First-principles data

According to r2SCAN+rVV10//rev-vdW-DF2, OH(ads) → H(ads) + O(ads) on Ir(211) with 9.1 O atoms per nm² preadsorbed (supercell area of 1.09 nm²) (remark: not checked against measurements; the layer rearranges into a higher form than its reference, and a lower one may exist; the layer rearranges into a lower form than its reference; the layer has a lower arrangement that the search missed; the search may have missed a lower arrangement of the layer) has a ΔE_rxn (species adsorbed separately) of 0.66 eV.

According to r2SCAN, an O atom (bonded to 1 In, 1 Ga and 1 Zn; 2.50 Å from the defect) at an O vacancy with one H 3.5 Å away (charge -1; as H on metal; the missing O was bonded to 1 In, 1 Ga and 1 Zn; the metals nearest to the vacant site are Zn at 1.7 Å, In at 1.9 Å, In at 2.4 Å, Zn at 3.3 Å and In at 3.4 Å) in amorphous oxide with a metal composition of In:Ga:Zn = 2:1:2 (remark: not checked against measurements; a learned potential made the glass; it may ionize in a larger cell; metals trap two of the electrons, and in HSE06 such forms are almost never as stable as charge +1; without the cell's charged background, about 0.2 eV higher per unit of positive charge; with the core hole its sign may differ) has an initial-state ΔBE(O 1s) vs. the O mean in the defect-free film of -0.26 eV and an initial-state chemical shift of the O 1s XPS binding energy from the same atom's defect-free value of -0.05 eV.

At the HSE06 level, Ru on Mg's site in MgAl2O4 spinel in Fd-3m shows a spectral width of the emission at T = 300 K (e⁻ capture, initial q = +1) of 0.75 eV.

According to r2SCAN, the complex formed by a silicon monovacancy and sulfur at the silicon position in 3C-silicon carbide in F4̄3m (ground-state configuration along the migration path) (remark: not checked against measurements) has a V_rel (q = 0) of -1.9 Å^3.

According to r2SCAN on HSE06 geometries, the complex formed by magnesium at the hafnium position and fluorine at the oxygen position in baddeleyite-type hafnia (charge 0, spin 1/2, on the O site with 3 Hf at a mean 2.08 Å, about C1 symmetry, nucleus: O with 1 Mg at 2.17 Å and 2 Hf at 2.17 to 2.23 Å, with the most spin) (remark: this charge is never the stable one; in a test radical the isotropic part was over 25% off the all-electron value) has an a_iso(¹⁷O) of -89.3 MHz and an electron–nuclear dipolar coupling constant T for ¹⁷O (A∥ = A_iso + 2T) of -115 MHz.

At the LAK on r2SCAN geometries level, an O atom (bonded to 3 Ga; 2.66 Å from the defect) at an O vacancy holding two H (charge +2; as one H on metal and a hydroxyl; the missing O was bonded to 3 Ga; nearest metals Ga at 1.8 Å, Ga at 1.9 Å, Ga at 2.3 Å, Ga at 3.0 Å and Ga at 3.7 Å) in amorphous Ga₂O₃ (remark: such values missed their lab check; a learned potential made the glass) shows a ¹⁷O quadrupolar coupling constant C_Q of 5.32 MHz.

According to RPBE on r2SCAN+rVV10 geometries, one Ca atom on free-standing monolayer 1T-TiS2 with one S vacancy in the upper face (remark: the same calculation in r2SCAN+rVV10 missed its lab check) has an E_ads at the most favorable site, referenced to the isolated atom, positive for binding of 3.87 eV, a transition-state energy relative to the isolated atom, for passage through the sheet of -1.30 eV, a ΔE_min (ref. adatom on pristine sheet) of 0.26 eV and a transition-state energy for passing through the sheet, relative to an adatom on the pristine sheet of 2.83 eV.

At the HSE06 level, an O atom (bonded to 2 Al at 1.70 to 1.71 Å with an angle of 143°; 2.8 Å from the defect's centre; 2.1 Å into the amorphous Al2O3 from the interface) at an O vacancy with added N (charge 0; spin moment 1 μB; 1.4 Å into the amorphous Al2O3 from the interface) in a stack of a-Al₂O₃/a-InGaZnO₄ stack (remark: one small model of the interface) shows an IAO atomic charge of oxygen in the electronic ground state of -0.94 e.

At the RPBE//r2SCAN+rVV10 level, the etch step *OH + *OH → *O + H2O(g) (H2O forming from OH and a neighbouring OH; once the site has reacted with 2 HF) on α-Al₂O₃ (11̄02) surface without adsorbates (cell area 1.22 nm²) (remark: not checked against measurements; the initial surface may have a lower form) shows a rxn energy (to sep. products) of 2.80 eV.

At the G0W0@ωB97X-D3(BJ)//ωB97X-D3(BJ) level, gaseous Rh(C5Me5)(CO) (name: carbonyl(pentamethylcyclopentadienyl)rhodium) (remark: not checked against measurements; a ground state's spin is unsure) shows a vertical ionization energy from occupied level 7 (counted from the HOMO, degenerate levels as one) of 11.8 eV, a vertical ionization energy from occupied level 8 (counted from the HOMO, degenerate levels as one) of 12.7 eV, a vertical ionization energy from occupied level 9 (counted from the HOMO, degenerate levels as one) of 13.1 eV, a vertical ionization energy from occupied level 10 (counted from the HOMO, degenerate levels as one) of 13.4 eV, a vertical ionization energy from occupied level 11 (counted from the HOMO, degenerate levels as one) of 14.0 eV and a vertical ionization energy from occupied level 12 (counted from the HOMO, degenerate levels as one) of 14.5 eV.

According to HSE06 ΔSCF on r2SCAN geometries, La on Hf's site next to a vacancy of O in HfSiO4 in I41/amd (charge +1, atom: Si with 4 O at 1.60 to 1.75 Å, 2.5 Å from the defect) (remark: such values missed their lab check; the frozen core may make Si's shifts 10 to 20% too large) has a Si 2p XPS chemical shift relative to the defect-free host of 0.77 eV.

According to binary-encounter-Bethe (BEB) theory on Hartree-Fock orbitals with an ωB97M-V threshold, gaseous SeH(NEtMe) (name: (ethylmethylamido)hydridoselenium) (remark: this method missed its lab check) has a peak electron-impact total ionization cross section (TICS) of 14.6 Å².

At the r2SCAN level, Ge replacing Si near the interface of a SiO₂ overlayer on Si₃N₄ (a-SiO₂ side, 0.9 Å from interface 2, local coordination 1 N + 3 O) (remark: one site in one model; shallow levels aren't counted) shows a stable charge state at the VBM of amorphous Si₃N₄ of 0.00 e and a charge state of lowest formation energy at the conduction band minimum of amorphous Si₃N₄ of -2 e.

According to HSE06 on r2SCAN geometries, an O atom (bonded to 3 In and 1 Zn; 2.79 Å from the defect) at interstitial H (charge +1; as a hydroxyl; nearest metals In at 2.6 Å, In at 2.7 Å, In at 2.8 Å, In at 2.9 Å and In at 3.1 Å) in amorphous InZnO_x (In/Zn = 5/1) (remark: such values missed their lab check; a learned potential made the glass) has a ¹⁷O quadrupolar coupling constant C_Q of -2.22 MHz.

At the PBEsol level, an isolated Sb adatom on a 1T-ZrS₂ monolayer (remark: not checked against measurements) shows an adatom adsorption energy, E_ads = E(slab+atom) − E(slab) − E(atom) of -1.447 eV.

According to rev-vdW-DF2//r2SCAN+rVV10, the reaction Pd* + Cl* + HI(g) → PdI* + HCl(g) at a top Pd atom (originally bonded to 4 Cl) on α-PdCl₂ (110) (1.55 nm² supercell) (remark: not checked against measurements) has a ΔE_uptake of the ligand of -0.59 eV.

According to optB88-vdW//rev-vdW-DF2, Rh(100): cyclo[CH₂CHCHCHCHCHCHCH]* → cyclo[CCHCH₂CHCHCHCHCH]* + H* (remark: not checked against measurements) has a ΔE_rxn (species adsorbed separately) of 0.34 eV.

At the r2SCAN+rVV10 level, a slab of hexagonal wurtzite Al₀.₈₆Sc₀.₁₄N(0001) in contact on both sides with the N-terminated surface of short-circuited MoN(0001) electrodes (single-domain ordered alloy film of 8 cation planes, less abundant cation in zigzag chains, atomically sharp contacts to NiAs-type MoN strained to the film) (remark: not checked against measurements; an electrode reconstructed) shows a P⊥ (E = 0, mid-film structure, vs. layered hexagonal) of 125.7 μC cm⁻² and a through-thickness strain in the middle of the film relative to bulk strained to the same in-plane lattice of 0.2 %.

According to B3LYP-D4/C-PCM, the second intermediate of Si-Ge bond cleavage by HF and H₃O⁺ in water, computed on the SiH₂(GeH₃)-GeH₃ cluster model of SiGe (3 further explicit waters, etchant at 1 mol/L, its parts already together, associative path; at this point: with the bond broken and a new group on the center) has a Si(central)–Ge(leaving) bond length of 3.448 Å, a Si–F bond distance (new bond) of 1.689 Å and a ∠(new bond, bond to LG) of 158 deg.

At the rev-vdW-DF2 level, AlH3(N(CH3)3) adsorbed on Al-terminated RuAl(100) precovered with 2.5 Me-amd per nm² (1.61 nm² cell, Me-amd: N,N'-dimethylacetamidinate) shows a shortest Al-Al bond length at the adsorbate/surface interface of 2.64 Å, a minimum bond length from adsorbed-species aluminum to surface ruthenium of 2.70 Å, a minimum bond length from adsorbed-species hydrogen to surface aluminum of 1.74 Å, an adsorbate Al–N bond length of 2.23 Å, an adsorbate C–N bond length of 1.48 Å and a longest aluminum-hydrogen bond length in the adsorbate of 1.81 Å.

According to LAK ΔSCF on r2SCAN geometries, a Ga atom (neighbours O at 1.83, 1.87 and 1.89 Å; H at 1.56 Å; nearest metal Ga at 3.01 Å; 1.56 Å from the defect) at an O vacancy with one H 3.9 Å away (charge +1; as H on metal; the missing O was bonded to 3 Ga; the metals nearest to the vacant site are Ga at 1.8 Å, Ga at 2.1 Å, Ga at 2.4 Å, Ga at 2.9 Å and Ga at 3.2 Å) in amorphous Ga-Zn oxide (Ga:Zn = 5:1) (remark: not checked against measurements; a learned potential made the glass; without the cell's charged background, about 0.2 eV higher per unit of positive charge) has an EB(Ga 2p) − ⟨EB(Ga 2p, defect-free film)⟩ of 0.08 eV.

At the PBEsol on HSE06 geometries level, the complex formed by fluorine at the oxygen position and silver at the zinc position in wurtzite zinc(II) oxide (charge +1, spin 1/2, about Cs symmetry, nucleus: O with 3 Zn at 1.98 to 1.99 Å and 1 Ag at 2.14 Å, 2.14 Å from the atom with the most spin) shows an a_iso(¹⁷O) of -37.9 MHz, an electron–nuclear dipolar coupling constant T for ¹⁷O (A∥ = A_iso + 2T) of -30.3 MHz, an eQV_zz/h at the ¹⁷O nucleus of -3.25 MHz and a N↑ − N↓ in the atom's Voronoi cell of 0.192 electrons.

According to RPBE on r2SCAN geometries, interstitial Nb in amorphous Ta₄₀W₃₅Si₂₅ (starting positions at the largest voids, after relaxation, mean over sites) (remark: the same calculation in r2SCAN missed its lab check; a learned potential made the glass; some hops don't start from their lowest state; the glass settled further at some sites; single hops understate the barrier to diffusion) has a migration barrier of the lowest-energy single hop, relative to its starting site of 1.86 eV and a dissolution energy at the saddle point of the lowest-barrier hop, relative to bulk Nb of 3.08 eV.

At the r2SCAN level, an In atom (bonded to 6 O; 3.58 Å from the defect) at an O vacancy (charge 0; the missing O was bonded to 3 In and 1 Zn; nearest metals In at 1.7 Å, Zn at 1.9 Å, In at 2.5 Å, In at 2.6 Å and In at 3.2 Å) in amorphous oxide with a metal composition of In:Ga:Zn = 2:1:3 (remark: not checked against measurements; a learned potential made the glass; includes a lasting rearrangement of the glass; with the core hole its sign may differ) shows an initial-state ΔBE(In 1s) vs. the In mean in the defect-free film of -0.35 eV and an initial-state chemical shift of the In 1s XPS binding energy from the same atom's defect-free value of 0.03 eV.